Q: What does HSE06 on r²SCAN geometries give for an O atom (bonded to 3 In and 1 Zn; 2.74 Å from the defect) at an O vacancy holding one H (charge +1; as H on metal; the missing O was bonded to 3 In; nearest metals In at 1.9 Å, In at 2.0 Å, In at 2.1 Å, In at 3.6 Å and In at 3.7 Å) in In-Zn-O in the amorphous phase (In:Zn at. ratio 5:1) (remark: such values missed their lab check; a learned potential made the glass; the sign means little, as η is near 1)?
A: The quadrupole coupling C_Q of ¹⁷O is 3.32 MHz.

Q: What does r²SCAN+rVV10 on rescaled rev-vdW-DF2 geometries give for F diffusing outward at the Si/Ti-terminated (131) surface of TiSi2 in the C54 structure (axes a < b < c, the most weakly bound atom of an adsorbed layer of 9.5 F atoms/nm² (7 per cell), with the others left on the surface, from its most stable site 2.15 to 4.3 Å deep to that up to 2.15 Å deep) (remark: not checked against measurements; metastable, as a structure with a displaced host atom lies lower; the saddle leads to a state with a displaced host atom; not the effective barrier, as the route passes a lower minimum that would trap the atom)?
A: The energy of the saddle point relative to the starting site (without zero-point energy) is 0.92 eV.

Task: estimate the PBEsol on HSE06 geometries result for Na on In's site in zinc-blende InP (space group F-43m) (charge -1, spin 1/2, about C3v symmetry, nucleus: In with 4 P at 2.55 to 2.56 Å, 4.52 Å from the atom with the most spin, mean of 3 alike) (remark: the isotropic part lacks core polarization).
Answer: isotropic ¹¹⁵In hyperfine coupling a -15.3 MHz and axial ¹¹⁵In hyperfine coupling b (A∥ = a + 2b) -0.41 MHz

Q: What does ωB97M-V//r²SCAN+rVV10 give for the etch reaction ZnF2(s) + N2H4(g) → ZnF2(N2H4)(g) of ZnF2 in its bulk form (space group P42/mnm) (remark: only r2SCAN+rVV10 has a lab check's verdict)?
A: The overall reaction energy per atom removed is 1.69 eV.